Calculated properties

CrNbC2 [R-3m], neutral C vacancy, 28-atom cell | r²SCAN+rVV10 | density of electronic states g(E) within roughly 0.4 eV on either side of the Fermi level 0.385 states/eV per atom | spin polarization near the Fermi level 28.38 % | net spin magnetisation per cell 13.49 Bohr magnetons | largest single-site spin moment (m<sub>max</sub>) 2.299 Bohr magnetons
NbW<sub>4</sub> [#139] | SCAN | density of electronic states g(E) within roughly 0.4 eV on either side of the Fermi level 0.380 states/eV per atom
NbSi<sub>5</sub>C<sub>6</sub> [#156], B at the C position (B<sub>C</sub>) (site 3 of 6), with 4.17% boron | r2SCAN | density of electronic states g(E) within roughly 0.4 eV on either side of the Fermi level 0.157 states/eV per atom
MoGeSi [#107], W at the Mo position (W<sub>Mo</sub>), 1 out of 9 | PBEsol | density of electronic states g(E) within roughly 0.4 eV on either side of the Fermi level 0.183 states/eV per atom
TiMoN<sub>2</sub> [#187] | r²SCAN+rVV10 | density of electronic states g(E) within roughly 0.4 eV on either side of the Fermi level 0.473 states/eV per atom
WMoN2 [P63/mmc], neutral H interstitial, 32-atom cell | SCAN | density of electronic states g(E) within roughly 0.4 eV on either side of the Fermi level 0.364 states/eV per atom
HfZrGe<sub>2</sub>S<sub>8</sub> [#89], N at the S position (N<sub>S</sub>), with 12.5% nitrogen | optB88-vdW | density of electronic states g(E) within roughly 0.4 eV on either side of the Fermi level 0.258 states/eV per atom
MnPTe<sub>3</sub>, Ge at the P position (Ge<sub>P</sub>) in a sheet, 1 out of 6 | r2SCAN | density of electronic states g(E) within roughly 0.4 eV on either side of the Fermi level 0.316 states/eV per atom | spin polarization near the Fermi level 43.88 % | net spin magnetisation per cell 27.04 Bohr magnetons | largest single-site spin moment (m<sub>max</sub>) 4.239 Bohr magnetons